First-principles data

- bare W(110), (cyclopentadienyl)tris(dimethylamido)hafnium adsorbed on a full inhibitor layer of 3-hexyne (bound by hexyne → C6H9* + ½ H2; 3.4 per nm²), less one molecule per cell,, 1.48 nm² cell, gas at 10 Pa: transition-state theory on optB88-vdW//r2SCAN+rVV10 (remark: not checked against measurements; with estimated vibrations) log10(θ) at adsorption-desorption equilibrium for the intact molecule, 250 °C, reactions ignored -8.3
- Mn dopant at the coincident-lattice interphase boundary between Cu(111) and body-centred cubic Ta(110), substituting on the most open Cu site, one solute atom per 0.78 nm², matched at 14:10 surface cells, rotated by 10.2°, Ta strained by 3.1% and -2.7%: r2SCAN meta-GGA (remark: not checked against measurements; an idealized interface, with no sites tried inside the Ta) dopant or impurity segregation energy, bulk Cu substitutional site as zero (negative if trapped) -0.10 eV
- a-InGaZnO (In:Ga:Zn = 4:1:1), In atom (bonded to 6 O; 3.23 Å from the defect) at an O vacancy holding one H (charge -1; as H on metal; the missing O was bonded to 4 In; nearest metals Ga at 1.7 Å, In at 1.7 Å, In at 1.8 Å, In at 3.2 Å and Zn at 3.6 Å): LAK on r2SCAN geometries (remark: such values missed their lab check, which had only other elements; a learned potential made the glass; it may ionize in a larger cell; metals trap two of the electrons, and in HSE06 such forms are almost never as stable as charge +1) quadrupole coupling constant C_Q of ¹¹⁵In -182 MHz
- bare Co(0001) slab, reaction CoCp2 → C10H9Co* + H* (by C-H scission; CoCp2 = bis(cyclopentadienyl)cobalt) at a full inhibitor layer of acetylacetone (enol) (bound by Hacac → C5H7O2* + ½ H2; 2.7 per nm²), A = 1.47 nm², P = 10 Pa: transition-state theory on rev-vdW-DF2//r2SCAN+rVV10 (remark: not checked against measurements; the inhibitors move aside, over an unknown barrier; with estimated vibrations) activation energy for reaction out of the adsorbed state from the Arrhenius equation at 250 °C 2.34 eV, common logarithm of the forward reaction rate coefficient (per second, from the adsorbed state) at 250 °C -11.4, log10 of the reactive sticking coefficient at 250 °C -23.3
- gas-phase DEA channel Mg(OH)2 + e⁻ → Mg(OH)⁻ + OH: PBE0-D3(BJ)//ωB97X-D3(BJ) (remark: not checked against measurements) minimum energy thermochemically required for the reaction at 0 K 3.31 eV
- AlP (F-43m), arsenic replacing aluminum at the intrinsic stacking fault on the (111) plane, net charge 0 e: r2SCAN (VASP) net atomic charge of As from Bader analysis, site nearest the fault plane 0.4 e, distance from As on the site closest to the fault plane to its nearest P neighbor 2.498 Å, off-site shift Δr(As) at the site closest to the fault 0.02 Å, Bader charge of As far from the fault 0.4 e, distance from As to its nearest P neighbor in the bulk-like region far from the fault 2.503 Å, As off-site displacement (far from the fault plane) 0.01 Å
- InCp adsorbed on hydroxylated wurtzite ZnO(0001), with 5.6 bridging OH per nm², molecular adsorption, coverage 0.92 nm⁻²: rev-vdW-DF2//r2SCAN+rVV10 (remark: not checked against measurements; partly dissociated, with a bond stretched by over 18%; the slab has an unscreened polarization field; a bond of the surface opens) adsorption energy, defined as E(adsorbate/surface) − E(surface) − E(free adsorbate) -1.14 eV
- gaseous Li(OAc): PBE0-D3(BJ) interatomic distance between the central lithium atom and the oxygen atom of the ligand 1.838 Å, central Li atomic charge from intrinsic atomic orbitals 0.88 e, Bader charge of the central Li atom 0.92 e
- amorphous TiO2 with 4.1 OH per nm², bis(cyclopentadienyl)dihydridomolybdenum adsorbed, 1.46 nm² cell, gas at 10 Pa: transition-state theory on rev-vdW-DF2//r2SCAN+rVV10 (remark: not checked against measurements; one patch of a glass that a learned potential made) log10(θ) at adsorption-desorption equilibrium for the intact molecule, 250 °C, reactions ignored -2.6
- amorphous SiO2 surface with an OH density of 4.1 nm⁻², Mo(CO)6 adsorbed on a full inhibitor layer of trimethoxy(phenyl)silane (bound by SiPh(OMe)3 + H* → SiC8H11O2* + CH4O; 2.1 per nm²), A = 1.45 nm², P = 10 Pa: transition-state theory on rev-vdW-DF2//r2SCAN+rVV10 (remark: not checked against measurements; one patch of a glass that a learned potential made; the slab has a lower form; with estimated vibrations) log10(θ) at adsorption-desorption equilibrium for the intact molecule, 250 °C, reactions ignored -8.3
- 3-atom copper nucleus on the clean NiAl(110) surface, no chemical reaction with the support: r2SCAN+rVV10 (remark: this method missed its lab check) energy of the heaped or upright form less the flat-lying form 1.13 eV
- NiSi (Pnma), MnP structure with b < a < c, under uniaxial tensile stress in the [101] direction: DFT (PBEsol) (remark: the same calculation in r2SCAN missed its lab check; not well converged with the k-mesh, so an early peak may not be real; the crystal gives way abruptly) ideal tensile strength (first maximum of the true stress) 5.52 GPa